Calculations on the recoil ejection of HfBr from the surface of a-HfO2 with each replaced O exchanged for 2 Br, 0.8 per nm², starting from the bare surface (kick along the outward normal to the group HfBr as a whole with ligands that it shared with its neighbours, which has 5 Hf-O and 1 Br-Hf bonds to the surface and whose Hf lies 1.65 Å below the highest atom, 1.19 nm² cell at 0 K) with r2SCAN meta-GGA (remark: a learned potential made the glass) yield an average QTAIM charge of the O atoms directly bonded to it before the impulse of -1.27 e.